Simulation summary

[DD-PBE0 on HSE06 geometries] bixbyite indium sesquioxide, Al atom occupying an In lattice site adjacent to a N atom occupying an O lattice site, charge +2, spin 1/2, on the In site with 6 O at a mean 2.19 Å, about C1 symmetry, nucleus: In with 5 O at 2.10 to 2.17 Å, 3.04 Å from the atom with the most spin: quadrupolar coupling constant C_Q of ¹¹⁵In = 328 MHz, net spin within the atom's Voronoi cell = 0.011 electrons